Simulation summary

Within RPBE//rev-vdW-DF2, Al(N(CH3)2)2Cl/IrAl(110) (Al/Ir termination) (remark: the same calculation in rev-vdW-DF2 missed its lab check on binding energies) is found to have a ΔG of adsorption at 200 °C and a pressure of 10 Pa, harmonic adsorbate model of 0.27 eV, a ΔG of adsorption at 300 °C and a pressure of 10 Pa, harmonic adsorbate model of 0.59 eV and a ΔG of adsorption at 400 °C and a pressure of 10 Pa, harmonic adsorbate model of 0.91 eV. The cell's unreacted Si-H bonds (8, held in place) around the step Si2H6(g) → SiH3* + SiH3* (at two bonded surface atoms (bare Ge and bare Ge)) on otherwise H-terminated Si(110) (simulation cell of 1.3 nm²) was studied in PBEsol Born charges (remark: not checked against measurements; rough, from few k-points), where its total stretching-mode intensity IIR before the reaction step (surface-normal field) equals 58 km/mol. cubic ZrNiBi [F-43m] (r²SCAN geometry) was studied in r²SCAN + SOC + Boltzmann transport with a constant relaxation time (remark: the same calculation in r2SCAN missed its lab check on Hall coefficients for a constant mean free path), where its low-field Hall coefficient R0 at T = 295 K equals -2.92 ×10⁻¹⁰ m³/C. Within ωB97M-V/SMD//B3LYP-D4, the aqueous cleavage of the Si-C bond of Si(OH)2F-CH2SiH3 (a cluster model of SiC or SiCO) by HF2⁻ (3 further explicit waters, etchant at 1 mol/L, associative path) (remark: this method missed its lab check) is found to have an electronic energy change on forming the reactant complex from the isolated reactants of -54.9 kJ mol⁻¹, an electronic energy change from the isolated reactants to the first TS (silicon–fluorine bond formation and hydrogen transfer) of 5.1 kJ mol⁻¹, an adduct-intermediate electronic energy measured from the reactants at infinite separation of -46.6 kJ mol⁻¹, an electronic energy of TS2 (Si-C bond cleavage and H transfer) relative to the separated reactants of 78.8 kJ mol⁻¹ and a relative electronic energy of the product complex (separated reactants set to zero) of -162.5 kJ mol⁻¹. Within DD-r²SCAN + one-dimensional multiphonon theory with HSE06 coupling, a vacancy of Zr in HfZrO4 [Pc] (net spin 1 μB at charge -3 and 0 μB at charge -4, in a metastable form at charge -4) (remark: one charge is never the lowest (negative U); the host also self-traps holes; from an extrapolated curve; near or past the s-wave limit, so it only shows fast capture; depends on where the coupling is taken; such values missed their lab check badly, and real capture can be far faster) is found to have a direct multiphonon hole capture cross-section at 300 K, charge state -4 of 7.1e-15 cm². tetragonal Hf2Pd2In [P4/mbm] (r²SCAN geometry) was studied in r²SCAN + SOC + Boltzmann transport with a constant relaxation time (remark: the same calculation in r2SCAN missed its lab check on Hall coefficients for a constant mean free path; so anisotropic that a polycrystal's value can lie far from the mean), where its normal Hall coefficient at 295 K (low field along a, negative for n-type conduction) equals 2.71 ×10⁻¹⁰ m³/C, its ordinary Hall coefficient R0 in the low-field limit (T = 295 K, H ∥ c, negative for electrons) equals 9.33 ×10⁻¹⁰ m³/C and its direction-averaged ordinary low-field Hall coefficient RH at 295 K (negative for electrons) equals 4.92 ×10⁻¹⁰ m³/C. An O atom (bonded to 1 Ga and 3 Zn at 1.82 to 2.13 Å) in amorphous multicomponent oxide with In, Ga and Zn cations in a mole ratio of 1:1:4 (sample 3, generated by quenching, no defect introduced) was studied in LAK on r²SCAN geometries (remark: such values missed their lab check; a learned potential made the glass; the sign means little, as η is near 1), where its C_Q (e²qQ/h) of ¹⁷O equals -2.56 MHz. CH3CH(CH3)NH* → CH3CH(CH3)N* + H* on Al/Ni-terminated NiAl(110) was studied in rev-vdW-DF2 (remark: this method missed its lab check), where its activation barrier relative to the adsorbed reactant equals 0.88 eV.